formula; symmetry; method; result
ordered BaBr₁.₅Cl₀.₅; P-4m2; r²SCAN+rVV10; "electrons per atom (filled shells, Ba 5p) 6.0; band centre from the valence band top (filled shells, Ba 5p) -11.06 eV; electrons per atom (filled shells, Br 4p) 5.8; band centre from the valence band top (filled shells, Br 4p) -1.10 eV; electrons per atom (filled shells, Cl 3p) 5.8; band centre from the valence band top (filled shells, Cl 3p) -1.43 eV"
YMg₅Pd₂; Immm; DFT (r2SCAN); "unscreened plasma energy of free electrons 5.40 eV; least unscreened plasma energy over polarisations 5.09 eV; lowest plasmon 10.28 eV; plasmonic quality −ε1/ε2 at 633 nm 1.5; sunlight absorbed by an opaque piece 23 %; daylight through a 10 nm film 38 %"